| Compound | Symmetry | Case | Method | Total magnetic moment per atom [μB/atom] |
|---|---|---|---|---|
| VMn2Si | P4/mmm | +3% biaxial strain in the (001) plane | vdW-DF2 | 0.23 |